DFT results

BaMg<sub>16</sub>Zn<sub>15</sub>Te<sub>32</sub> (F222) by HSEsol -> heat of formation -0.81 eV/atom